Computed values

We ran r²SCAN+rVV10 on Ce2TiO6 (space group P-3m1, No. 164) and found that its energy of formation is -3.53 eV/atom. When Cu2MnTiS4 (space group Fmm2, No. 42) is calculated with r2SCAN, the energy of formation is -0.97 eV/atom.